Calculations on AlH(N(CH3)2) adsorbed on Al-terminated Al3Ti(110) with RPBE//rev-vdW-DF2 (remark: the same calculation in rev-vdW-DF2 missed its lab check) yield a formation energy relative to Al(s), CH4(g), NH3(g) and H2(g) of 1.45 eV.